Compound	Symmetry	System	Functional	Remark	Result
Cs2In3	I4/mmm	r2SCAN structure	DFT (PBEsol)	its Fermi surface is small, so slight doping could change this greatly; it has a gap, or nearly one, in some functional, so may be no metal	average Fermi velocity 4.87 ×10⁵ m/s
an isolated pair of neutral B and Mn atoms	-	lowest electronic state found, relative to the separate atoms	scalar-relativistic ωB97M-V	not checked against measurements	pair interaction energy at an interatomic distance of 0.1 Å 9060.0 eV; pair interaction energy at an interatomic distance of 0.125 Å 6343.1 eV; pair interaction energy at an interatomic distance of 0.15 Å 4654.5 eV; pair interaction energy at an interatomic distance of 0.2 Å 2704.8 eV; pair interaction energy at an interatomic distance of 0.25 Å 1675.1 eV; pair interaction energy at an interatomic distance of 0.3 Å 1094.3 eV
clean Mo(110) surface	-	H2 adsorbed on a full inhibitor layer of pyrrole (bound by pyrrole → C4H4N* + ½ H2; 4.6 per nm²), in-plane cell area 1.54 nm², pressure of the gas 10 Pa	transition-state theory on rev-vdW-DF2//r2SCAN+rVV10	r2SCAN+rVV10 missed its lab check on layers' densities and losses	log10 of the fractional coverage of physisorbed or chemisorbed intact molecules in equilibrium with the gas at 250 °C, not counting reactions -7.7
Nb6Sn6Y	P6/mmm, #191	r2SCAN-optimized geometry	LAK	-	ballistic conductance per unit area across the (0001) plane 0.135 ×10¹⁵ S/m²; ballistic conductance per unit area across the (10-10) plane 0.157 ×10¹⁵ S/m²; ballistic conductance per unit area across the (11-20) plane 0.159 ×10¹⁵ S/m²; ballistic conductance per unit area across the (10-11) plane 0.154 ×10¹⁵ S/m²
crystalline germanium (Fd-3m) doped to 1.4×10²¹ cm⁻³ with substitutional aluminum (3.12 atomic percent)	-	neutral dopants in a periodic supercell, undoped r2SCAN lattice parameters, without SOC, CBM taken at L	r2SCAN meta-GGA	not checked against measurements	VBM shift upon doping, with host-core alignment 0.125 eV; Bloch spectral weight of the VB edge 97 %; percentage contribution of aluminum to the valence band maximum (VBM) 2.3 %; dopant-induced CB edge shift (host-core reference) 0.131 eV; unfolded spectral weight of the conduction band minimum 94 %; fraction of the conduction band edge state on aluminum 1.2 %
the gas-phase dissociation FeH(CO)⁻ → Fe(CO) + H⁻	-	-	ωB97M-V//ωB97X-D3(BJ)	not checked against measurements; spin-contaminated; a ground state's spin is unsure	dissociation energy D_0 3.36 eV
bare Ru(0001)	-	reaction [C6H17N2Si]* + Hf(MeCp)2Me(OMe) → Me* + [C6H17N2Si]Hf(MeCp)2(OMe)* (Hf(MeCp)2Me(OMe) = methoxo(methyl)bis(methylcyclopentadienyl)hafnium) at a full inhibitor layer of bis(dimethylamino)dimethylsilane (bound by SiMe2(NMe2)2 → SiC6H17N2* + ½ H2; 1.9 per nm²), 1.57 nm² cell, gas at 10 Pa	transition-state theory on optB88-vdW//r2SCAN+rVV10	not checked against measurements; an unconfirmed saddle; the product can fall back, so it assumes a further step that takes 1 s; with estimated vibrations	log10 of net reaction events per site per second at 150 °C, disregarding competing reactions -20.8; log10 of net reaction events per site per second at 250 °C, disregarding competing reactions -20.2; log10 of net reaction events per site per second at 350 °C, disregarding competing reactions -19.8
gaseous ReCl5	-	name: rhenium pentachloride	ωB97M-V//ωB97X-D3(BJ)	-	weight of Re-centered 5d orbitals in the vertical-ionization hole orbital 55 %; weight of Cl-centered 3p orbitals in the vertical-ionization hole orbital 44 %; root-mean-square radius of the orbital emptied on vertical ionisation 1.9 Å
alpha-quartz O2Si	P3_221, #154	Se on the O site (Se_O), charge +1, spin 1/2, about C1 symmetry, nucleus: Si with 3 O at 1.58 to 1.59 Å and 1 Se at 2.28 Å, 2.28 Å from the atom with the most spin, mean of 2 alike	HSE06 hybrid DFT	the isotropic part lacks core polarization	weakest principal silicon-29 hyperfine coupling 22.5 MHz; middle principal silicon-29 HFC value by magnitude 22.6 MHz; ²⁹Si HF tensor principal value Aii (largest in magnitude) 24.9 MHz
gaseous ZrCl2(NEt2)	-	name: dichloro(diethylamido)zirconium	binary-encounter-Bethe (BEB) theory on Hartree-Fock orbitals with an ωB97M-V threshold	not checked against measurements; Hartree-Fock's electronic state may differ from DFT's	⟨σ_ion v⟩ for Maxwellian electrons at kT_e = 2 eV 8.2e-16 m³/s; ⟨σ_ion v⟩ for Maxwellian electrons at kT_e = 3 eV 5.2e-15 m³/s; ⟨σ_ion v⟩ for Maxwellian electrons at kT_e = 5 eV 3.1e-14 m³/s; ⟨σ_ion v⟩ for Maxwellian electrons at kT_e = 10 eV 1.6e-13 m³/s
initially bare Si0.5Ge0.5(100), with buckled dimers (p(2×2)), after adsorbing 3.3 Br per nm²	-	cell area 1.23 nm²	rev-vdW-DF2//r2SCAN+rVV10	one random arrangement of the alloy; r2SCAN+rVV10 missed its lab check on level shifts	modification-induced vacuum level shift, measured against the potential deep inside the slab 0.56 eV
Dy2O3	Ia-3, #206	C at an interstitial site (C_i)	r2SCAN with HSE06 band edges	a lower state may be missing; the host's gap may be too narrow; 4f levels left out	transition level ε(1+/2+) measured from the VBM 3.00 eV; transition level ε(1+/2+) measured down from the CBM 2.45 eV; transition level ε(2-/1-) measured from the VBM 4.61 eV; transition level ε(2-/1-) measured down from the CBM 0.84 eV
amorphous In-Ga oxide (In:Ga = 1:5)	-	O atom (bonded to 3 Ga at 1.83 to 1.90 Å), defect-free, quenched sample 1	r2SCAN with semicore states	such values missed their lab check; a learned potential made the glass	C_Q(¹⁷O) 6.24 MHz
a-InZnO (In:Zn = 5:1)	-	In atom (bonded to 6 O at 2.10 to 2.26 Å), pristine structure from quench run 1	r2SCAN with semicore states	such values missed their lab check, which had only other elements; a learned potential made the glass	¹¹⁵In nuclear quadrupole coupling constant (C_Q) 70 MHz
the aqueous cleavage of the W-O bond of WO2(OH)-OWO2OH (a cluster model of WO3) by H2O2 (keeping its O-O bond)	-	3 further explicit waters, etchant at 1 mol/L, a path on which the metal first binds the new group	ωB97M-V/C-PCM//B3LYP-D4	this method missed its lab check; includes the metal's uptake of water; the metal may hold too few waters; forms with a further bridge, which can be much lower, were left out	ΔGPC relative to isolated reactants (T = 25 °C) -4.8 kJ/mol
neutral Se atom interacting with a neutral Hf atom in vacuum	-	screened-to-unscreened ratio of the internuclear potential, for the lowest state found	scalar-relativistic r2SCAN	not checked against measurements	Coulomb screening function at an internuclear distance of 0.8 Å 0.0112; Coulomb screening function at an internuclear distance of 0.9 Å 0.00776
gaseous C(OH)2	-	name: dihydroxocarbon	binary-encounter-Bethe (BEB) theory on Hartree-Fock orbitals with an ωB97M-V threshold	not checked against measurements	total EI cross section (10 eV) 0.0145 Å²; total EI cross section (12 eV) 0.234 Å²; total EI cross section (15 eV) 0.567 Å²; total EI cross section (20 eV) 1.31 Å²; total EI cross section (30 eV) 2.89 Å²; total EI cross section (50 eV) 4.47 Å²
hydroxylated ZrO2(-111) in the monoclinic phase, with 4.5 bridging OH/nm²	-	reaction Mo(PhEt)2 → Mo(PhEt)* + PhEt (Mo(PhEt)2 = bis(ethylbenzene)molybdenum), supercell area of 1.33 nm²	rev-vdW-DF2//r2SCAN+rVV10	not checked against measurements	reaction energy from the separated reactants to the separated products 0.10 eV
CoSi	P213	free-standing 0.43 nm diameter [100] nanowire, 6 atoms per repeat, as Co3Si3	PBEsol on rescaled r2SCAN geometries	partly reconstructed from the ideal cut; functionals differ widely on its moments	g(EF), electronic density of states per atom at the Fermi level 0.911 states/(eV atom)
polar tetragonal (P4mm) BaTiO3(001) slab between the (001) faces of two short-circuited aluminum electrodes	-	17 cation planes thick, ending in BaO, fcc Al strained to fit the film, abrupt single-domain model	PBEsol on r2SCAN+rVV10 geometries	not checked against measurements; an electrode reconstructed; sensitive to spin; carriers spilled into the film in r2SCAN+rVV10, so barriers and fields reflect a pinned band edge, not the interface; rough, as the potential in the film isn't linear	internal electric field along the film normal (positive along the polarization) 0.0 MV/cm
In and Lu co-doped wurtzite AlN (4.17% and 4.17% of cation sites, respectively)	-	zero external stress, random alloy modelled by one Al44In2Lu2N48 SQS, no domain walls	DFT (PBEsol)	the same calculation in r2SCAN+rVV10 missed its lab check	d33 7.0 pm/V; d31 -2.9 pm/V; d15 -3.4 pm/V; thin-film piezoelectric coefficient d33,f along c, substrate-clamped 5.00 pm/V
layered hexagonal AlN (layers constrained to be planar) with 25% of the cations replaced by In atoms that fill adjacent basal planes one after another	-	relaxed lattice, Al36In12N48 simulation cell	DFT (PBEsol)	not checked against measurements	total energy relative to the wurtzite structure 347.1 meV per formula unit
surface reaction SiF2I* → SiFI* + F* on the Si-terminated PtSi(011) surface (axes b < a < c)	-	-	RPBE//rev-vdW-DF2	-	intrinsic activation energy of the surface step, from the adsorbed reactant 0.80 eV
gas-phase reaction PhMe → cyclo[CCHCHCHCHCH] + CH3	-	-	a collision-limit estimate on ωB97M(2)//PBE0-D3(BJ) with Lindemann falloff	not checked against measurements	log10 of the upper limit to the rate constant in s⁻¹ at 300 °C in 100 Pa of N2 -21.7